{"compound": "zinc-blende InP", "system": "Be_In defect, charge -1", "method": "DFT-r2SCAN", "Be–P interatomic distance (4 closest P neighbours) [Å]": 2.26, "radial force constant kr between Be and each of its 4 nearest P neighbours [eV/Å²]": 2.8}